{"formula": "Pt7Li", "sg": "Fm-3m", "case": "on the lattice of Pt7Cu", "xc": "DFT (PBEsol)", "mean nearest-neighbour distance [angstrom]": 2.745, "average distance from the Li site to its 12 nearest neighbors [angstrom]": 2.745}